First-principles data

crystal & space group & case & functional & remark & result \\
\hline
o-hafnium oxide & Pca2$_1$ & $\mathrm{Ti_{Hf}}$-$\mathrm{Zr_{Hf}}$ complex, charge -2, spin 1, about C1 symmetry, nucleus: O with 1 Zr at 2.04 Å and 2 Hf at 2.10 to 2.14 Å, 3.56 Å from the atom with the most spin & DFT-HSE06 & the electron may be partly the host's own & a$_{iso}$(¹⁷O) -2.62 MHz; ¹⁷O anisotropic HFCC A$_{aniso}$ (A∥ = A$_{iso}$ + 2A_aniso) -0.62 MHz; eQV_zz/h at the ¹⁷O nucleus 1.43 MHz; quadrupolar asymmetry parameter η$_Q$ 0.59; spin-up minus spin-down electron count in the atom's Voronoi cell 0.012 electrons; site-projected net spin of s character (PAW sphere) 0.001 electrons \\
theta-alumina & - & $\mathrm{H_{i}}$-$\mathrm{H_{i}}$ complex, charge +1, spin 1/2, about C1 symmetry, nucleus: O with 1 H at 1.55 Å and 3 Al at 1.78 to 1.93 Å, 1.55 Å from the atom with the most spin & PBEsol on HSE06 geometries & this charge is never the stable one & a$_{iso}$(¹⁷O) -112 MHz; ¹⁷O anisotropic HFCC A$_{aniso}$ (A∥ = A$_{iso}$ + 2A_aniso) -28.3 MHz; eQV_zz/h at the ¹⁷O nucleus -0.66 MHz; spin-up minus spin-down electron count in the atom's Voronoi cell 0.176 electrons \\
monoclinic zirconia & - & $\mathrm{Ni_{Zr}}$ defect, charge -1, spin 1/2, about C1 symmetry, nucleus: O with 3 Zr at 2.13 to 2.39 Å and 1 Ni at 2.19 Å, 2.19 Å from the atom with the most spin & PBEsol on HSE06 geometries & - & a$_{iso}$(¹⁷O) -9.03 MHz; ¹⁷O anisotropic HFCC A$_{aniso}$ (A∥ = A$_{iso}$ + 2A_aniso) -1.69 MHz; eQV_zz/h at the ¹⁷O nucleus -3.09 MHz; spin-up minus spin-down electron count in the atom's Voronoi cell 0.004 electrons \\